First-principles data

Formula & Symmetry & Case & Theory & Calculated E$_{gap}$ [eV] \\
\hline
monoclinic HgZn$_2$MgSe$_4$ & C2 & - & hybrid DFT (HSE06) & 1.9 \\
Ge$_2$Bi$_2$S$_5$ & - & two-dimensional crystal & revTPSS & 0.7 \\